First-principles data

Zr₈C₃N₄ (C2/m)
functional: DFT-r2SCAN
volume-normalised absorption cross-section of a small spherical particle in water over 400–700 nm: 23 μm²/μm³
volume-normalised absorption cross-section of a small spherical particle in water over 700–1350 nm: 6.5 μm²/μm³

Zr₃ZnAl₃ (C2/m)
functional: DFT-r2SCAN
volume-normalised absorption cross-section of a small spherical particle in water over 400–700 nm: 14 μm²/μm³
volume-normalised absorption cross-section of a small spherical particle in water over 700–1350 nm: 6.3 μm²/μm³

Ti₂NbRh₅ (Pbam)
functional: DFT-r2SCAN
volume-normalised absorption cross-section of a small spherical particle in water over 400–700 nm: 7.7 μm²/μm³
volume-normalised absorption cross-section of a small spherical particle in water over 700–1350 nm: 3.4 μm²/μm³

L12 PdAu₃
functional: DFT-r2SCAN
volume-normalised absorption cross-section of a small spherical particle in water over 400–700 nm: 19 μm²/μm³
volume-normalised absorption cross-section of a small spherical particle in water over 700–1350 nm: 5.8 μm²/μm³

CaNi3As2 (C2/m)
functional: DFT-r2SCAN
volume-normalised absorption cross-section of a small spherical particle in water over 400–700 nm: 23 μm²/μm³
volume-normalised absorption cross-section of a small spherical particle in water over 700–1350 nm: 8.1 μm²/μm³

Ti5FeIr4 (P4/mmm)
functional: DFT-r2SCAN
volume-normalised absorption cross-section of a small spherical particle in water over 400–700 nm: 9.1 μm²/μm³
volume-normalised absorption cross-section of a small spherical particle in water over 700–1350 nm: 4.6 μm²/μm³

ZrFeAl (Imma)
functional: DFT-r2SCAN
volume-normalised absorption cross-section of a small spherical particle in water over 400–700 nm: 16 μm²/μm³
volume-normalised absorption cross-section of a small spherical particle in water over 700–1350 nm: 5.1 μm²/μm³

La₄Sb₃N₂ (C2/m)
functional: r2SCAN+rVV10
volume-normalised absorption cross-section of a small spherical particle in water over 400–700 nm: 10 μm²/μm³
volume-normalised absorption cross-section of a small spherical particle in water over 700–1350 nm: 6.4 μm²/μm³

ScZr₄Te₈ (R-3m)
functional: r2SCAN+rVV10
volume-normalised absorption cross-section of a small spherical particle in water over 400–700 nm: 16 μm²/μm³
volume-normalised absorption cross-section of a small spherical particle in water over 700–1350 nm: 7.2 μm²/μm³

Ca2ScMgO (P4/mmm)
functional: DFT-r2SCAN
volume-normalised absorption cross-section of a small spherical particle in water over 400–700 nm: 25 μm²/μm³
volume-normalised absorption cross-section of a small spherical particle in water over 700–1350 nm: 11 μm²/μm³

Ca₄InGeN₂ (Amm2)
functional: DFT-r2SCAN
volume-normalised absorption cross-section of a small spherical particle in water over 400–700 nm: 22 μm²/μm³
volume-normalised absorption cross-section of a small spherical particle in water over 700–1350 nm: 4.6 μm²/μm³

Mg2AlB6 (Pbam)
functional: DFT-r2SCAN
volume-normalised absorption cross-section of a small spherical particle in water over 400–700 nm: 31 μm²/μm³
volume-normalised absorption cross-section of a small spherical particle in water over 700–1350 nm: 5.4 μm²/μm³

CaMg₄Ge₂ (P4₂/mnm)
functional: DFT-r2SCAN
volume-normalised absorption cross-section of a small spherical particle in water over 400–700 nm: 12 μm²/μm³
volume-normalised absorption cross-section of a small spherical particle in water over 700–1350 nm: 4.0 μm²/μm³

Ca2Ni4AlP3 (P-4m2)
functional: DFT-r2SCAN
volume-normalised absorption cross-section of a small spherical particle in water over 400–700 nm: 25 μm²/μm³
volume-normalised absorption cross-section of a small spherical particle in water over 700–1350 nm: 8.1 μm²/μm³

Mg3Pd2PtZn3 (P-62m)
functional: DFT-r2SCAN
volume-normalised absorption cross-section of a small spherical particle in water over 400–700 nm: 24 μm²/μm³
volume-normalised absorption cross-section of a small spherical particle in water over 700–1350 nm: 4.3 μm²/μm³

La₂BiTe (R-3m)
functional: r2SCAN+rVV10
volume-normalised absorption cross-section of a small spherical particle in water over 400–700 nm: 11 μm²/μm³
volume-normalised absorption cross-section of a small spherical particle in water over 700–1350 nm: 13 μm²/μm³

Ba2Pt4InGa3 (P-4m2)
functional: DFT-r2SCAN
volume-normalised absorption cross-section of a small spherical particle in water over 400–700 nm: 26 μm²/μm³
volume-normalised absorption cross-section of a small spherical particle in water over 700–1350 nm: 5.7 μm²/μm³

Pt₃In₈Ga (Pm-3m)
functional: DFT-r2SCAN
volume-normalised absorption cross-section of a small spherical particle in water over 400–700 nm: 14 μm²/μm³
volume-normalised absorption cross-section of a small spherical particle in water over 700–1350 nm: 4.5 μm²/μm³

ZrTiW₄ (F-43m)
functional: DFT-r2SCAN
volume-normalised absorption cross-section of a small spherical particle in water over 400–700 nm: 9.9 μm²/μm³
volume-normalised absorption cross-section of a small spherical particle in water over 700–1350 nm: 3.1 μm²/μm³

CaPd4Ag8 (I4/mmm)
functional: DFT-r2SCAN
volume-normalised absorption cross-section of a small spherical particle in water over 400–700 nm: 26 μm²/μm³
volume-normalised absorption cross-section of a small spherical particle in water over 700–1350 nm: 5.6 μm²/μm³

IrGe₂ (C2/m)
functional: DFT-r2SCAN
volume-normalised absorption cross-section of a small spherical particle in water over 400–700 nm: 8.7 μm²/μm³
volume-normalised absorption cross-section of a small spherical particle in water over 700–1350 nm: 5.0 μm²/μm³

Sc₂Au₆In (C2/m)
functional: DFT-r2SCAN
volume-normalised absorption cross-section of a small spherical particle in water over 400–700 nm: 16 μm²/μm³
volume-normalised absorption cross-section of a small spherical particle in water over 700–1350 nm: 5.9 μm²/μm³

Sc₄RuGa₃ (Pmm2)
functional: DFT-r2SCAN
volume-normalised absorption cross-section of a small spherical particle in water over 400–700 nm: 17 μm²/μm³
volume-normalised absorption cross-section of a small spherical particle in water over 700–1350 nm: 5.2 μm²/μm³

Pd₃Te₄ (C2/m)
functional: DFT-r2SCAN
volume-normalised absorption cross-section of a small spherical particle in water over 400–700 nm: 25 μm²/μm³
volume-normalised absorption cross-section of a small spherical particle in water over 700–1350 nm: 3.4 μm²/μm³